Computed values

Pb₂STe [C2/m], (001)-oriented surface, thickness t = 7.2 Å by HISS => computed smallest direct gap 0.727 eV
YAgO [P4/nmm] by SevenNet-l3i5 (machine-learned potential) => volume 19 Å³ per atom
Ti7Nb3 [C2/m], (100) surface, 13.0 Å film by HSEsol => computed band gap 0.0 eV [measured: bulk Ti7Nb3 (phase not stated): band gap 0 eV (a metal, no gap)]
Mg2Pd4In3 [P-3m1], (11-20) surface, 4.5 Å film by vdW-DF2 (remark: doubtful: it includes the strain energy of another functional's geometry) => surface energy 0.4 J/m²
Ga₆P₃AsSb₂ [P3m1], neutral antimony monovacancy (site 2 of 2), 36-site supercell, all Δμ = 0 relative to the elemental phases by PBEsol (remark: doubtful) => formation energy 1.7 eV
KAuSe [Cmcm], (010)-oriented surface, thickness t = 12.2 Å by r²SCAN => electron affinity 2.2 eV
YScAuAg [F4̄3m], (110)-oriented surface, thickness t = 4.9 Å by HISS => work function 3.4 eV
Ca₄IrO₆ [R3̄c], indium on the iridium site, 1-in-4 replacement by r2SCAN+D3(BJ)-ATM => net spin moment of the cell 4 μB, largest spin moment on one atom 0.676 μB
Ca2Ir2GaAl [C2/c], Ru substituting for Ir, 1 in 8 by PET-OMat-S (machine-learned potential) => substitution energy 1.2 eV
Fe3Ni4Ga [I4/mmm], (100) surface, 8.8 Å film by PBEsol => mean distance to the nearest neighbour 2.445 Å, distance between the film's outermost nuclei 7.319 Å, shortest distance between two atoms 2.395 Å
theta-MnN [I4/mmm], Cu substituting for Mn, 1 in 16 by BEEF-vdW (remark: doubtful: it includes the strain energy of another functional's geometry) => substitution energy 2.1 eV
Co₂Ni₂InSb [P6̄m2], neutral indium antisite on the cobalt site, 36-site supercell, all Δμ = 0 relative to the elemental phases by PET-OMat-S (machine-learned potential) (remark: not the ground state) => formation energy 0.3 eV
Tl₂Cr₂PbO₈ [R3̄m], neutral oxygen monovacancy (site 1 of 2), cell size N_atoms = 26 by PBEsol+DMFT => largest lasting moment of a d shell in the paramagnet 1.996 μB, largest instantaneous moment of a d shell 2.402 μB
Y6In2N [Fm-3m], Ge substituting for In, 1 in 8 by PBEsol => density of states within about 0.4 eV of the Fermi level 0.724 states/eV per atom
HfPt2Pb [P4/mmm] by r²SCAN => density of states within about 0.4 eV of the Fermi level 0.596 states/eV per atom
Co₂PtAl₃ [P2/m] by r²SCAN => density of states within about 0.4 eV of the Fermi level 0.422 states/eV per atom, shear modulus (Hill average) 106.0 GPa, Young's modulus (Hill average) 270.1 GPa, Poisson's ratio (Hill average) 0.274, longitudinal speed of sound in a polycrystal 6.220 km/s, transverse speed of sound in a polycrystal 3.468 km/s
Rh₄Ni₃Ge [I4/mmm], (100)-oriented surface, thickness t = 7.6 Å by HSE03 => net magnetic moment 0.7 μB per atom
ZnHgGe₂P₃As [P1] by LDA => mean electron effective mass 0.05 electron masses
Sc₂RhGeSi [C2/m] by PBEsol (remark: without LO-TO splitting) => highest zone-center phonon frequency 410 cm⁻¹
CsKScInO₄ [P1̄] by r²SCAN => volume 16 Å³ per atom
SrIr2Si2 [P4/nmm], (100) surface, 6.2 Å film by PBEsol => density of states within about 0.2 eV of the Fermi level 0.476 states/eV per atom
TaNb₅C₃ [R3], titanium on the tantalum site, 1-in-4 replacement by HSE06 => substitution energy -0.1 eV
InAl₃P₃Sb [R3m], neutral aluminum monovacancy (next to 1 P and 3 Sb), cell size N_atoms = 32 by PBEsol (remark: doubtful) => net spin moment of the cell 0.276 μB, largest spin moment on one atom 0.046 μB
Rh₃CoGa₄ [P4/mmm] by PBEsol => net magnetic moment 0.1 μB per atom